Simulation summary

A Ce-on-Hf substitution (Ce(Hf)) in HfO2 glass was studied in HSE06 (remark: this method failed its lab check; a learned potential made the glass), where its SD of the (0/-1) level above EV over sites equals 0.10 eV.
Electrons trapped by the film itself in Ta2O5 glass was studied in HSE06 (remark: this method failed its lab check; a learned potential made the glass), where its SD of the (0/-1) level above EV over sites equals 0.14 eV, its SD of the (-1/-2) level above EV over sites equals 0.18 eV and its SD of the (0/-2) level above EV over sites equals 0.11 eV.
Within HSE06, a Sb-on-Si substitution (Sb(Si)) in SiN1.333 glass (remark: this method failed its lab check in oxides; a learned potential made the glass) is found to have a SD of the (+1/0) level above EV over sites of 0.84 eV, a SD of the (0/-1) level above EV over sites of 0.28 eV and a SD of the (+1/-1) level above EV over sites of 0.54 eV.
W on Si's site in amorphous Si2N2O was studied in HSE06 (remark: this method failed its lab check in oxides; a learned potential made the glass), where its SD of the (+2/+1) level above EV over sites equals 0.36 eV, its SD of the (+1/0) level above EV over sites equals 0.29 eV and its SD of the (0/-1) level above EV over sites equals 0.21 eV.
An Os-on-Zr substitution (Os(Zr)) in ZrO2 glass was studied in HSE06 (remark: this method failed its lab check; a learned potential made the glass), where its SD of the (+2/+1) level above EV over sites equals 0.26 eV, its SD of the (+1/0) level above EV over sites equals 0.37 eV, its SD of the (0/-1) level above EV over sites equals 0.29 eV and its SD of the (-1/-2) level above EV over sites equals 0.25 eV.